Si(100)-(2×1) with mixed OH/H termination (one OH and one H on every dimer, all OH on a common side of the row) in which 3.4 OH/nm² have been swapped for F, surface unit cell of 1.18 nm² / RPBE//r2SCAN+rVV10 (remark: r2SCAN+rVV10 missed its lab check on level shifts) / modification-induced vacuum level shift, measured against the potential deep inside the slab: 1.02 eV
amorphous HfO2 surface with a starting OH density of 6.7 nm⁻², of which 6.7 nm⁻² has been replaced by bromine, surface unit cell of 1.20 nm² / RPBE//r2SCAN+rVV10 (remark: a rebuilt layer, which a real surface needn't reach; one patch of a glass that a learned potential made) / modification-induced vacuum level shift, measured against the potential deep inside the slab: 2.04 eV